crystal; space group; system; functional; result
monoclinic BaCuSiTe3; #7; -; the study of doping limits (r2SCAN, against HSE06's band edges); "CBM energy minus n-type Fermi-level pinning energy 1.45 eV; p-type Fermi-level pinning energy above the valence-band maximum 0.24 eV"
NiAs-type PtPb; -; (10-10) facet; r²SCAN; surface energy 0.73 J/m^2
monoclinic Sc5Co; #12; -; r²SCAN; "maximum local magnetic moment 1.28 μB; magnetization 0.08 T; absolute spin polarisation at the Fermi level 34 %; energetic preference for ferromagnetism over the lowest-lying alternative ordering 8 meV per magnetic atom"
monoclinic BaZrF6; #14; -; r2SCAN+rVV10; bulk modulus B_0 59 GPa
orthorhombic Gd3Pd4Si4; #71; (411) facet; r2SCAN+rVV10; work function φ 3.78 eV
cubic Y8Ni8RuBi7; #216; -; HSE; calculated bandgap 0.51 eV
monoclinic Cu2Al2Se3S; #5; -; DD-r2SCANH with spin-orbit coupling; calculated bandgap 2.72 eV
tetragonal ScIn3S6; #141; -; DD-RSH-CAM with spin-orbit coupling; calculated DD-RSH-CAM E_g(min. direct) − E_g(fundamental) 0.08 eV